DFT results

formula & space group & theory & result \\
\hline
β-silver gallium oxide & - & r2SCAN meta-GGA & rms displacement along one axis at 0 K (Ag) 0.052 Å; rms displacement along one axis at 0 K (Ga) 0.040 Å; rms displacement along one axis at 0 K (O) 0.060 Å \\
MgPd2Sn & Fm-3m, #225 & r2SCAN meta-GGA & rms displacement along one axis at 0 K (Mg) 0.057 Å; rms displacement along one axis at 0 K (Pd) 0.045 Å; rms displacement along one axis at 0 K (Sn) 0.037 Å \\